{"formula": "beta-gallia", "case": "Os dopant on a Ga site (Os_Ga), charge +2, spin 3/2, on the Ga site with 6 O at a mean 2.00 Å, about Cs symmetry, nucleus: Ga with 4 O at 1.82 to 1.92 Å, 3.39 Å from the atom with the most spin", "xc": "r²SCAN on HSE06 geometries", "remark": "the isotropic part lacks core polarization; in a test radical the isotropic part was over 25% off the all-electron value", "⁶⁹Ga isotropic hyperfine coupling [MHz]": 11.8, "axial hyperfine coupling constant b of ⁶⁹Ga (with A∥ = a + 2b) [MHz]": 1.33}
{"formula": "gallium mononitride (GaN)", "case": "Ag dopant on a Ga site (Ag_Ga), charge 0, spin 1, about Cs symmetry, nucleus: Ga with 4 N at 1.94 to 1.95 Å, 1.94 Å from the atom with the most spin, mean of 2 alike, the higher in axial coupling's size of 2 such", "xc": "PBEsol on HSE06 geometries", "remark": "the isotropic part lacks core polarization", "⁶⁹Ga isotropic hyperfine coupling [MHz]": -20.8, "axial hyperfine coupling constant b of ⁶⁹Ga (with A∥ = a + 2b) [MHz]": 1.26}
{"formula": "gallium monophosphide (GaP)", "case": "Zr dopant on a Ga site (Zr_Ga), charge -1, spin 1, about Td symmetry, nucleus: Ga with 4 P at 2.36 Å, 6.69 Å from the atom with the most spin, mean of 12 alike", "xc": "HSE06 hybrid DFT", "remark": "the isotropic part lacks core polarization", "⁶⁹Ga isotropic hyperfine coupling [MHz]": 3.59, "axial hyperfine coupling constant b of ⁶⁹Ga (with A∥ = a + 2b) [MHz]": 0.07}